DFT results

* amorphous In-Ga-Zn oxide (In:Ga:Zn = 1:4:1), O atom (neighbours Ga at 1.80 Å (which has 4 O), Zn at 1.91 Å (4 O), In at 2.39 Å (5 O)), defect-free, quenched sample 8, 1 eV broadening, energy scale calibrated to ZnO's measured peak: r2SCAN with half a core hole (remark: not checked against measurements; a learned potential made the glass) peak cross-section of the O K-edge absorption (1st of 4 peaks) 0.88 Mb, peak cross-section of the O K-edge absorption (2nd of 4 peaks) 1.15 Mb, peak cross-section of the O K-edge absorption (3rd of 4 peaks) 0.88 Mb, peak cross-section of the O K-edge absorption (4th of 4 peaks) 0.51 Mb
* amorphous In-Ga mixed oxide with a molar In-to-Ga ratio of 2:1, O atom (neighbours Ga at 1.89 Å (which has 4 O), Ga at 2.02 Å (5 O), In at 2.19 Å (7 O), In at 2.23 Å (6 O)), melt-quench model no. 2, without defects, 1 eV smearing, energy calibration from the experimental ZnO peak position: r2SCAN with a full core hole (remark: not checked against measurements; a learned potential made the glass) peak cross-section of the O K-edge absorption (1st of 4 peaks) 1.02 Mb, peak cross-section of the O K-edge absorption (2nd of 4 peaks) 0.75 Mb, peak cross-section of the O K-edge absorption (3rd of 4 peaks) 0.89 Mb, peak cross-section of the O K-edge absorption (4th of 4 peaks) 0.34 Mb
* a-In–Ga–Zn–O with cation ratio In:Ga:Zn = 1:1:2, O atom (neighbours Zn at 1.96 Å (which has 4 O), Zn at 2.04 Å (4 O), In at 2.15 Å (6 O), In at 2.15 Å (5 O)), melt-quench model no. 6, without defects, 1 eV smearing, energy calibration from the experimental ZnO peak position: r2SCAN with half a core hole (remark: not checked against measurements; a learned potential made the glass) peak cross-section of the O K-edge absorption (1st of 5 peaks) 0.81 Mb, peak cross-section of the O K-edge absorption (2nd of 5 peaks) 1.16 Mb, peak cross-section of the O K-edge absorption (3rd of 5 peaks) 0.74 Mb, peak cross-section of the O K-edge absorption (4th of 5 peaks) 0.51 Mb, peak cross-section of the O K-edge absorption (5th of 5 peaks) 0.48 Mb
* amorphous Ga-Zn mixed oxide with a molar Ga-to-Zn ratio of 5:1, O atom (neighbours Ga at 1.87 Å (which has 4 O), Ga at 1.88 Å (4 O), Zn at 1.93 Å (4 O); 2.53 Å from the defect) at an O vacancy (charge 0; the missing O was bonded to 2 Ga and 1 Zn; nearest metals Ga at 1.6 Å, Ga at 1.6 Å, Zn at 2.3 Å, Ga at 2.9 Å and Ga at 3.2 Å), convolved with a 1 eV broadening function, energies calibrated on the observed peak of ZnO: LAK with a full core hole on r2SCAN geometries (remark: not checked against measurements; a learned potential made the glass) peak cross-section of the O K-edge absorption (1st of 3 peaks) 1.20 Mb, peak cross-section of the O K-edge absorption (2nd of 3 peaks) 0.92 Mb, peak cross-section of the O K-edge absorption (3rd of 3 peaks) 0.39 Mb
* amorphous In-Zn oxide (In:Zn = 1:5), O atom (neighbours Zn at 1.97 Å (which has 4 O), Zn at 2.02 Å (4 O), Zn at 2.02 Å (4 O), In at 2.14 Å (5 O)), defect-free, quenched sample 4, 1 eV broadening, energy scale calibrated to ZnO's measured peak: LAK with a full core hole on r2SCAN geometries (remark: not checked against measurements; a learned potential made the glass) peak cross-section of the O K-edge absorption (1st of 3 peaks) 0.99 Mb, peak cross-section of the O K-edge absorption (2nd of 3 peaks) 0.69 Mb, peak cross-section of the O K-edge absorption (3rd of 3 peaks) 0.60 Mb
* amorphous Ga-Zn mixed oxide with a molar Ga-to-Zn ratio of 1:5, O atom (neighbours Zn at 1.98 Å (which has 4 O), Zn at 2.02 Å (4 O), Zn at 2.10 Å (3 O), Zn at 2.16 Å (4 O), Zn at 2.30 Å (4 O); 2.86 Å from the defect) at an O vacancy (charge 0; the missing O was bonded to 4 Zn; nearest metals Zn at 1.5 Å, Zn at 1.5 Å, Zn at 1.9 Å, Zn at 2.4 Å and Zn at 3.4 Å), convolved with a 1 eV broadening function, energies calibrated on the observed peak of ZnO: r2SCAN with half a core hole (remark: not checked against measurements; a learned potential made the glass) peak cross-section of the O K-edge absorption (1st of 3 peaks) 0.95 Mb, peak cross-section of the O K-edge absorption (2nd of 3 peaks) 1.09 Mb, peak cross-section of the O K-edge absorption (3rd of 3 peaks) 0.40 Mb
* amorphous In-Ga-Zn oxide (In:Ga:Zn = 2:3:1), O atom (neighbours In at 2.05 Å (which has 5 O), In at 2.08 Å (6 O), In at 2.13 Å (6 O)), defect-free, quenched sample 5, 1 eV broadening, energy scale calibrated to ZnO's measured peak: r2SCAN with a full core hole (remark: not checked against measurements; a learned potential made the glass) peak cross-section of the O K-edge absorption (1st of 3 peaks) 0.96 Mb, peak cross-section of the O K-edge absorption (2nd of 3 peaks) 0.98 Mb, peak cross-section of the O K-edge absorption (3rd of 3 peaks) 0.44 Mb
* a-In–Ga–Zn–O with cation ratio In:Ga:Zn = 3:1:2, O atom (neighbours Ga at 1.92 Å (which has 5 O), Zn at 2.07 Å (4 O), In at 2.14 Å (5 O), Zn at 2.22 Å (5 O)), melt-quench model no. 6, without defects, 1 eV smearing, energy calibration from the experimental ZnO peak position: r2SCAN with half a core hole (remark: not checked against measurements; a learned potential made the glass) peak cross-section of the O K-edge absorption (1st of 3 peaks) 1.51 Mb, peak cross-section of the O K-edge absorption (2nd of 3 peaks) 0.82 Mb, peak cross-section of the O K-edge absorption (3rd of 3 peaks) 0.38 Mb
* amorphous InGaZnO$_{4}$ quenched at 3 K/ps, O atom (neighbours Ga at 1.85 Å (which has 4 O), Zn at 1.90 Å (4 O), Zn at 2.07 Å (5 O)), melt-quench model no. 5, without defects, 1 eV smearing, energy calibration from the experimental ZnO peak position: LAK with a full core hole on r2SCAN geometries (remark: not checked against measurements; a learned potential made the glass) peak cross-section of the O K-edge absorption (1st of 3 peaks) 1.38 Mb, peak cross-section of the O K-edge absorption (2nd of 3 peaks) 0.53 Mb, peak cross-section of the O K-edge absorption (3rd of 3 peaks) 0.45 Mb
* amorphous In-Zn mixed oxide with a molar In-to-Zn ratio of 1:2, O atom (neighbours Zn at 1.98 Å (which has 4 O), Zn at 1.99 Å (4 O), Zn at 2.02 Å (4 O), In at 2.15 Å (5 O)), melt-quench model no. 4, without defects, 1 eV smearing, energy calibration from the experimental ZnO peak position: r2SCAN with half a core hole (remark: not checked against measurements; a learned potential made the glass) peak cross-section of the O K-edge absorption (the only peak) 1.16 Mb
* amorphous In-Zn mixed oxide with a molar In-to-Zn ratio of 1:1, O atom (neighbours Zn at 1.98 Å (which has 4 O), Zn at 2.10 Å (4 O), In at 2.20 Å (6 O), In at 2.31 Å (5 O)), melt-quench model no. 5, without defects, 1 eV smearing, energy calibration from the experimental ZnO peak position: r2SCAN with half a core hole (remark: not checked against measurements; a learned potential made the glass) peak cross-section of the O K-edge absorption (1st of 3 peaks) 1.15 Mb, peak cross-section of the O K-edge absorption (2nd of 3 peaks) 0.93 Mb, peak cross-section of the O K-edge absorption (3rd of 3 peaks) 0.46 Mb
* a-In–Ga–Zn–O with cation ratio In:Ga:Zn = 2:2:1, O atom (neighbours Ga at 1.87 Å (which has 4 O), Zn at 1.97 Å (4 O), Zn at 2.07 Å (5 O), In at 2.36 Å (6 O)), melt-quench model no. 7, without defects, 1 eV smearing, energy calibration from the experimental ZnO peak position: r2SCAN with a full core hole (remark: not checked against measurements; a learned potential made the glass) peak cross-section of the O K-edge absorption (the only peak) 1.32 Mb
* amorphous In-Ga mixed oxide with a molar In-to-Ga ratio of 3:1, O atom (neighbours Ga at 1.94 Å (which has 5 O), In at 2.17 Å (6 O), In at 2.26 Å (5 O), In at 2.26 Å (5 O)), melt-quench model no. 8, without defects, 1 eV smearing, energy calibration from the experimental ZnO peak position: LAK with a full core hole on r2SCAN geometries (remark: not checked against measurements; a learned potential made the glass) peak cross-section of the O K-edge absorption (1st of 4 peaks) 1.07 Mb, peak cross-section of the O K-edge absorption (2nd of 4 peaks) 0.71 Mb, peak cross-section of the O K-edge absorption (3rd of 4 peaks) 0.69 Mb, peak cross-section of the O K-edge absorption (4th of 4 peaks) 0.43 Mb
* a-In–Ga–Zn–O with cation ratio In:Ga:Zn = 1:1:4, O atom (neighbours Zn at 1.97 Å (which has 4 O), Zn at 1.98 Å (5 O), In at 2.10 Å (6 O), In at 2.27 Å (5 O)), melt-quench model no. 6, without defects, 1 eV smearing, energy calibration from the experimental ZnO peak position: r2SCAN with half a core hole (remark: not checked against measurements; a learned potential made the glass) peak cross-section of the O K-edge absorption (1st of 3 peaks) 0.73 Mb, peak cross-section of the O K-edge absorption (2nd of 3 peaks) 1.15 Mb, peak cross-section of the O K-edge absorption (3rd of 3 peaks) 1.15 Mb
* amorphous In-Zn mixed oxide with a molar In-to-Zn ratio of 2:1, O atom (of a hydroxyl; neighbours Zn at 2.11 Å (which has 4 O), In at 2.35 Å (6 O), In at 2.44 Å (6 O); H at 0.972 Å; 0.97 Å from the defect) at interstitial H (charge +1; as a hydroxyl; nearest metals Zn at 2.4 Å, In at 2.8 Å, In at 2.8 Å, In at 2.9 Å and In at 3.2 Å), convolved with a 1 eV broadening function, energies calibrated on the observed peak of ZnO: r2SCAN with a full core hole (remark: not checked against measurements; a learned potential made the glass) peak cross-section of the O K-edge absorption (1st of 3 peaks) 1.62 Mb, peak cross-section of the O K-edge absorption (2nd of 3 peaks) 0.75 Mb, peak cross-section of the O K-edge absorption (3rd of 3 peaks) 0.68 Mb
* amorphous In-Zn mixed oxide with a molar In-to-Zn ratio of 5:1, O atom (neighbours Zn at 1.86 Å (which has 4 O), Zn at 2.01 Å (5 O), In at 2.12 Å (5 O), In at 2.27 Å (5 O); 2.72 Å from the defect) at an O vacancy (charge 0; the missing O was bonded to 2 In and 2 Zn; nearest metals In at 1.6 Å, Zn at 1.9 Å, In at 2.2 Å, Zn at 2.7 Å and In at 3.8 Å), convolved with a 1 eV broadening function, energies calibrated on the observed peak of ZnO: LAK with a full core hole on r2SCAN geometries (remark: not checked against measurements; a learned potential made the glass; it may ionize in a larger cell) peak cross-section of the O K-edge absorption (1st of 2 peaks) 1.01 Mb, peak cross-section of the O K-edge absorption (2nd of 2 peaks) 0.62 Mb